| Compound | Symmetry | System | Theory | Remark | ΔE<sub>sub</sub> [eV] |
|---|---|---|---|---|---|
| AgAl<sub>5</sub> | P4/mmm | substitutional Ga impurity at the Al site (site 1 of 3), 1 in 20 | LDA | doubtful: it includes the strain energy of another functional's geometry | 0.11 |
| Mg2Pd5P2 | P4/mmm | Au substituting for Pd (14-fold site), 1 in 20 | r2SCAN+SOC | doubtful: it includes the strain energy of another functional's geometry | 0.24 |
| Ti<sub>3</sub>Ta<sub>4</sub>SiC<sub>4</sub> | P3m1 | substitutional Nb impurity at the Ta site (site 1 of 4), 1 in 16 | PBEsol | - | 0.03 |
| Cu3AsS4 | P-43m | Te substituting for S, 1 in 16 | HSE06 | doubtful: it includes the strain energy of another functional's geometry | 0.74 |
| Au<sub>3</sub>Ag<sub>7</sub>Zn | P3 | substitutional Li impurity at the Au site, 1 in 9 | r2SCAN | - | -0.51 |
| B20 NiSi | P2<sub>1</sub>3 | substitutional Cd impurity at the Si site, 1 in 16 | r2SCAN | - | 0.42 |
| ilmenite NiTiO3 | R-3 | N substituting for O, 1 in 24 | r2SCAN | not the ground state | 4.46 |
| ZrIrP | P31m | Ni substituting for Ir, 1 in 9 | r2SCAN | - | 0.08 |
| tetragonal Ag₂BeSiS₄ | I4̄ | Ge atom occupying a Si lattice site (Ge_Si), site fraction 1/5 | PET-OMAD-S (machine-learned potential) | - | 0.94 |
| YRhAl<sub>4</sub>Ge<sub>2</sub> | R-3m | substitutional Co impurity at the Rh site, 1 in 4 | r2SCAN+rVV10 | - | 1.47 |
| MoN | Pm-3m | substitutional C impurity at the N site, 1 in 12 | MS-B86bl | doubtful: it includes the strain energy of another functional's geometry | 1.97 |
| YPdTl | P31m | substitutional Au impurity at the Tl site, 1 in 9 | rev-vdW-DF2 | doubtful: it includes the strain energy of another functional's geometry | -0.50 |